cesium protactinium selenide Cs₃PaSe₈ [I4̄2m, no. 121]; hybrid DFT (HSE06); computed minimum direct energy gap: 2.33 eV; computed fundamental gap including spin–orbit effects: 2.14 eV; computed lowest direct energy gap with spin–orbit effects: 2.18 eV
PZT 75/25 (Pb₄Zr₃TiO₁₂) [Pm, no. 6]; DFT (r2SCAN); ΔEf: -2.66 eV per atom
Ge2 La6 Sb1 Te3 [C2/m, no. 12]; r²SCAN+rVV10; centroid of the occupied Ge 4p PDOS (EF = 0): -1.24 eV; number of electrons in occupied 5s states per Sb atom: 1.5; centroid of the occupied Sb 5s PDOS (EF = 0): -9.08 eV; number of electrons in occupied 5p states per Sb atom: 3.7; centroid of the occupied Sb 5p PDOS (EF = 0): -2.19 eV; number of electrons in occupied 5s states per Te atom: 1.6
Ni₅Pt intermetallic [C2/m, no. 12]; hybrid DFT (HSE06); computed bandgap: 0.00 eV
C₁₆H₁₄N₂O [P1̄, no. 2]; r²SCAN+rVV10 shifted to the HSE06 gap; n∞: 1.79; ε∞: 3.20; refractive index n (λ = 589 nm): 1.84; long-wavelength refractive-index anisotropy: 0.202; double refraction for 589 nm light: 0.228; Abbe number: 19
Co₃Ni₂Pd₂ intermetallic [C2/m, no. 12]; DFT (r2SCAN); magnetisation μ0M: 1.09 T; spin polarisation at the Fermi level: -67 %
At6 Lu1 Na3 [C2, no. 5]; r²SCAN+rVV10; number of electrons in occupied 5d states per Lu atom: 1.8; VBM-referenced center of mass of the occupied Lu 5d partial DOS: -2.36 eV; number of electrons in occupied 4f states per Lu atom: 14; VBM-referenced center of mass of the occupied Lu 4f partial DOS: -4.67 eV; number of electrons in occupied 6p states per At atom: 5.5; VBM-referenced center of mass of the occupied At 6p partial DOS: -1.28 eV
Br1 O1 Rb3 [Pm3̄m, no. 221]; r²SCAN+rVV10; B0: 21 GPa
yttrium ruthenium arsenide YRu₄As₁₂ [Im3̄, no. 204]; DFT (r2SCAN); unscreened free-electron (Drude) plasma energy: 1.57 eV; lowest plasmon frequency: 19.84 eV; solar absorptance of an opaque sample: 54 %; light transmittance τv of a 10 nm layer: 24 %; ⟨ε2^inter⟩ (800–2500 nm): 9.3
RhPt₂Ga₈ intermetallic [C2/m, no. 12]; DFT (r2SCAN); distance between the nearest rhodium and gallium atoms: 2.49 Å; distance between the nearest platinum and gallium atoms: 2.54 Å
Ba2Fe2AlF11 [P32]; r²SCAN+U; C15: 3.9 GPa
lanthanum yttrium zinc germanide LaYZn₂Ge₂ [P6₃/mmc, no. 194]; DFT (r2SCAN); plasma frequency ωp: 2.30 eV; root mean square (RMS) electron velocity on the Fermi surface: 5.11 ×10⁵ m/s; ρλ: 48.8 ×10⁻¹⁶ Ω m²; minimum plasma frequency: 1.88 eV; maximum plasma frequency: 2.48 eV; ρ0λ along the best axis: 42.5 ×10⁻¹⁶ Ω m²
C₁₂H₁₀CuN₄O₁₁ [P1̄, no. 2]; r²SCAN+rVV10; atomic volume: 10.1 Å³/atom
C9H7I2Mo [P-1]; r²SCAN+rVV10; slope of Eg versus pressure: -62.3 meV/GPa; computed band gap volume deformation potential: 0.66 eV; computed direct-gap volume deformation potential aV: 0.19 eV; bulk modulus: 10.5 GPa
hafnium gold gallium nitride Hf₄AuGaN₂ [P6̄m2, no. 187]; DFT (r2SCAN); Bader volume averaged over Hf sites: 13.4 Å^3; Bader volume averaged over Au sites: 25.1 Å^3; Bader volume averaged over Ga sites: 22.3 Å^3; Bader volume averaged over N sites: 11.9 Å^3
barium nickel scandium sulfide BaNiSc₂S₄ [Cmcm, no. 63]; DFT (r2SCAN); number of electrons in occupied 5p states per Ba atom: 6.0; VBM-referenced center of mass of the occupied Ba 5p partial DOS: -13.57 eV; number of electrons in occupied 3d states per Ni atom: 8.9; VBM-referenced center of mass of the occupied Ni 3d partial DOS: -1.54 eV; number of electrons in occupied 3d states per Sc atom: 1.7; number of electrons in occupied 3p states per S atom: 5.0
Sc2TaGe2 [P4/mbm]; DFT (r2SCAN); ΔEf: -0.68 eV per atom
ScHfNiRu intermetallic [F4̄3m, no. 216]; DFT (r2SCAN); net magnetization: 0.05 Bohr magnetons per atom
barium copper chloride Ba₂CuCl₆ [P2₁/c, no. 14]; r²SCAN+rVV10; hole effective mass along the b axis: 12 m_e; hole mass along an axis tilted 11° from [101̄]: 15 m_e; hole mass along an axis tilted 25° from [101]: 17 m_e
ZrCuZn intermetallic [P6₃/mmc, no. 194]; DFT (r2SCAN); imaginary part of the interband dielectric function at 0.5 eV: 43; imaginary part of the interband dielectric function at 0.75 eV: 35; imaginary part of the interband dielectric function at 1 eV: 34; imaginary part of the interband dielectric function at 1.25 eV: 35; imaginary part of the interband dielectric function at 1.5 eV: 35; imaginary part of the interband dielectric function at 2 eV: 34
HfRhPtCu intermetallic [Pmmm, no. 47]; DFT (r2SCAN); spectral reflectance R(λ) at 450 nm: 61 %; spectral reflectance R(λ) at 550 nm: 60 %; spectral reflectance R(λ) at 633 nm: 58 %; spectral reflectance R(λ) at 650 nm: 58 %
rubidium thallium bismuth oxide Rb₂TlBiO₄ [I4̄, no. 82]; r²SCAN shifted to the HSE06 gap with spin–orbit coupling; n∞: 2.17; ε∞: 4.71; refractive index n (λ = 589 nm): 2.96; long-wavelength refractive-index anisotropy: 0.119; double refraction for 589 nm light: 0.105; photon energy at which the direct absorption coefficient reaches 1 μm⁻¹: 2.14 eV
Sr2Pt4AgGa3 [P-4m2]; DFT (r2SCAN); main component Vzz of the EFG tensor at Sr: 3.25 ×10²¹ V/m²; η of the EFG at Sr: 0.40; unsigned quadrupole coupling constant (QCC) of Sr: 23.9 MHz; highest-frequency Sr NQR line: 3.94 MHz; main component Vzz of the EFG tensor at Ag: 1.07 ×10²¹ V/m²; η of the EFG at Ag: 0.00
europium indium fluoride EuInF₆ [Fm3̄m, no. 225]; DFT (r2SCAN); number of electrons in occupied 5p states per In atom: 0.5; VBM-referenced center of mass of the occupied In 5p partial DOS: -3.76 eV; number of electrons in occupied 2p states per F atom: 5.5; VBM-referenced center of mass of the occupied F 2p partial DOS: -2.52 eV